Compound; Space group; Method; Result
rhombohedral Pb₃CdSe₄; R3̄m; PET-OMAD-S (machine-learned potential); "isotropic shear modulus μ (Hill approximation) 20.18 GPa; aggregate Young's modulus Y (VRH) 53.69 GPa; elastic stiffness c11 75.58 GPa; elastic stiffness c12 38.26 GPa; elastic stiffness c13 43.51 GPa; elastic stiffness c33 72.07 GPa"
orthorhombic scandium oxybromide; Pmmn; rVV10; "isotropic shear modulus μ (Hill approximation) 24.63 GPa; aggregate Young's modulus Y (VRH) 61.36 GPa; polycrystalline Poisson's ratio ν (Hill average) 0.245"